DFT results

HfGeCl6 in P-31c
functional: r2SCAN+rVV10
mean atoms-in-molecules (AIM) basin volume for Hf: 11.5 Å3
mean atoms-in-molecules (AIM) basin volume for Ge: 15.9 Å3
mean atoms-in-molecules (AIM) basin volume for Cl: 30.8 Å3

PtH₁₄C₁₀O₄ in P-1
functional: r2SCAN+rVV10
mean atoms-in-molecules (AIM) basin volume for Pt: 21.7 Å3
mean atoms-in-molecules (AIM) basin volume for H: 6.5 Å3
mean atoms-in-molecules (AIM) basin volume for C: 9.0 Å3
mean atoms-in-molecules (AIM) basin volume for O: 14.2 Å3

Rh₃Zn₅ in Cmmm
functional: r²SCAN
mean atoms-in-molecules (AIM) basin volume for Rh: 16.8 Å3
mean atoms-in-molecules (AIM) basin volume for Zn: 11.3 Å3

VFeNiSi in F-43m
functional: r²SCAN
mean atoms-in-molecules (AIM) basin volume for V: 9.2 Å3
mean atoms-in-molecules (AIM) basin volume for Fe: 11.6 Å3
mean atoms-in-molecules (AIM) basin volume for Ni: 11.6 Å3
mean atoms-in-molecules (AIM) basin volume for Si: 13.0 Å3